First-principles data

crystal & system & method & remark & relaxation volume [Å³] & slope of the formation energy with tensile biaxial strain in the (110) plane [meV/%] & slope of the formation energy with tensile strain under uniaxial stress along [100] [meV/%] \\
\hline
bcc Fe & Be on a lattice site & RPBE & this method missed its lab check & -1.1 & 13 & 4 \\